Simulation summary

crystal  space group  case  method  remark  result
niobium  Im-3m, no. 229  diffusion of interstitial fluorine, path: the lowest for long-range travel  PBEsol  this method makes the host too soft in shear; an unconfirmed saddle; this method missed its lab check  migration barrier at a hydrostatic volume change of -1.5% 0.526 eV; migration barrier at a hydrostatic volume change of +1.5% 0.469 eV; migration barrier at -2% biaxial strain in the (110) plane in the most favourable orientation 0.533 eV; migration barrier at +2% biaxial strain in the (110) plane in the most favourable orientation 0.562 eV; migration barrier at -1% strain under uniaxial stress along [100] in the most favourable orientation 0.513 eV; migration barrier at +1% strain under uniaxial stress along [100] in the most favourable orientation 0.545 eV
3C-silicon carbide  F-43m, no. 216  diffusion of interstitial manganese, path: the lowest for long-range travel, charge +2  r2SCAN  not checked against measurements  migration barrier at a hydrostatic volume change of -1.5% 2.649 eV; migration barrier at a hydrostatic volume change of +1.5% 2.519 eV; migration barrier at -2% biaxial strain in the (001) plane in the most favourable orientation 2.690 eV; migration barrier at +2% biaxial strain in the (001) plane in the most favourable orientation 2.456 eV; migration barrier at -1% strain under uniaxial stress along [110] in the most favourable orientation 2.559 eV; migration barrier at +1% strain under uniaxial stress along [110] in the most favourable orientation 2.501 eV
wurtzite zinc oxide  P63mc, no. 186  diffusion of interstitial silver, path: the lowest for long-range travel within one plane, charge +1  r2SCAN  a rival form or path lies close; not checked against measurements  migration barrier at a hydrostatic volume change of -1.5% 0.484 eV; migration barrier at a hydrostatic volume change of +1.5% 0.396 eV; migration barrier at -2% biaxial strain in the (001) plane 0.529 eV; migration barrier at +2% biaxial strain in the (001) plane 0.353 eV; migration barrier at -1% strain under uniaxial stress along [100] in the most favourable orientation 0.453 eV; migration barrier at +1% strain under uniaxial stress along [100] in the most favourable orientation 0.428 eV
rock-salt titanium nitride  Fm-3m, no. 225  diffusion of interstitial boron, path: the lowest for long-range travel  PBEsol  a rival form or path lies close; not checked against measurements  migration barrier at a hydrostatic volume change of -1.5% 1.303 eV; migration barrier at a hydrostatic volume change of +1.5% 1.195 eV; migration barrier at -2% biaxial strain in the (001) plane in the most favourable orientation 1.241 eV; migration barrier at +2% biaxial strain in the (001) plane in the most favourable orientation 0.988 eV; migration barrier at -1% strain under uniaxial stress along [100] in the most favourable orientation 1.190 eV; migration barrier at +1% strain under uniaxial stress along [100] in the most favourable orientation 1.181 eV